CuH10C10P2O2I (C2)
functional: r2SCAN+rVV10
calculated direct gap E_g,dir with spin-orbit coupling included: 2.65 eV

Ca2YAgTe4 (P2/m)
functional: r2SCAN+rVV10
calculated direct gap E_g,dir with spin-orbit coupling included: 0.88 eV

Rb4Hg3Cl10 (I4/mmm)
functional: r2SCAN+rVV10
calculated direct gap E_g,dir with spin-orbit coupling included: 1.86 eV

Tl3CeF7 (Cm)
functional: r2SCAN meta-GGA
calculated direct gap E_g,dir with spin-orbit coupling included: 1.72 eV

SrPb2Se3 (Immm)
functional: r2SCAN+rVV10
calculated direct gap E_g,dir with spin-orbit coupling included: 0.91 eV

BaIr2Si9 (C2/c)
functional: r2SCAN meta-GGA
calculated direct gap E_g,dir with spin-orbit coupling included: 0.56 eV

Na4CdUO6 (C2/m)
functional: r2SCAN meta-GGA
calculated direct gap E_g,dir with spin-orbit coupling included: 2.11 eV

Tl2SeO4 (Pnma)
functional: r2SCAN meta-GGA
calculated direct gap E_g,dir with spin-orbit coupling included: 3.66 eV

LiGeTe2 (P-1)
functional: r2SCAN+rVV10
calculated direct gap E_g,dir with spin-orbit coupling included: 0.79 eV

Ca6HfO8 (Fm-3m)
functional: r2SCAN meta-GGA
calculated direct gap E_g,dir with spin-orbit coupling included: 4.66 eV

Cs2TlCd2F7 (I4/mmm)
functional: r2SCAN meta-GGA
calculated direct gap E_g,dir with spin-orbit coupling included: 4.88 eV

Cs3AuSe (P21/m)
functional: r2SCAN+rVV10
calculated direct gap E_g,dir with spin-orbit coupling included: 1.07 eV

RaMg2RuH8 (P42/mmc)
functional: r2SCAN meta-GGA
calculated direct gap E_g,dir with spin-orbit coupling included: 2.32 eV

RbNa2Au3P2 (R-3m)
functional: r2SCAN meta-GGA
calculated direct gap E_g,dir with spin-orbit coupling included: 0.59 eV

Th(C2O4)2·2H2O (C2/c)
functional: r2SCAN+rVV10
calculated direct gap E_g,dir with spin-orbit coupling included: 3.84 eV

SrHgZn2F8 (I-4)
functional: r2SCAN meta-GGA
calculated direct gap E_g,dir with spin-orbit coupling included: 3.68 eV

TlAl(CO3)2 (R-3)
functional: r2SCAN meta-GGA
calculated direct gap E_g,dir with spin-orbit coupling included: 4.42 eV

Cs2Li2CaI6 (C2/m)
functional: r2SCAN+rVV10
calculated direct gap E_g,dir with spin-orbit coupling included: 4.24 eV

Sr11AlSb9 (Iba2)
functional: r2SCAN+rVV10
calculated direct gap E_g,dir with spin-orbit coupling included: 1.33 eV

CeSnCl6 (P-31c)
functional: r2SCAN+rVV10
calculated direct gap E_g,dir with spin-orbit coupling included: 0.37 eV

Bi3TiTaO9 (P21)
functional: r2SCAN meta-GGA
calculated direct gap E_g,dir with spin-orbit coupling included: 2.95 eV

Tl3Y3HfTe8 (R-3m)
functional: r2SCAN+rVV10
calculated direct gap E_g,dir with spin-orbit coupling included: 0.28 eV

AcAl3(BO3)4 (R32)
functional: r2SCAN meta-GGA
calculated direct gap E_g,dir with spin-orbit coupling included: 6.34 eV

RaY2PdO5 (P4/mbm)
functional: r2SCAN meta-GGA
calculated direct gap E_g,dir with spin-orbit coupling included: 2.51 eV

CuTaF6 (I4/m)
functional: r2SCAN meta-GGA
calculated direct gap E_g,dir with spin-orbit coupling included: 1.17 eV

Tl2TaSCl5 (I4mm)
functional: r2SCAN+rVV10
calculated direct gap E_g,dir with spin-orbit coupling included: 2.48 eV

KSr2AcTe4 (P2/m)
functional: r2SCAN+rVV10
calculated direct gap E_g,dir with spin-orbit coupling included: 1.24 eV

CsLaTe4 (P4/nbm)
functional: r2SCAN+rVV10
calculated direct gap E_g,dir with spin-orbit coupling included: 1.31 eV

RbTl2BSe3 (P21/m)
functional: r2SCAN+rVV10
calculated direct gap E_g,dir with spin-orbit coupling included: 1.20 eV

RbK3Mg2Sn2 (Pm)
functional: r2SCAN meta-GGA
calculated direct gap E_g,dir with spin-orbit coupling included: 0.66 eV

SrThNb2O8 (I-4)
functional: r2SCAN meta-GGA
calculated direct gap E_g,dir with spin-orbit coupling included: 4.57 eV

NaAc2PaSe6 (R3)
functional: r2SCAN+rVV10
calculated direct gap E_g,dir with spin-orbit coupling included: 1.81 eV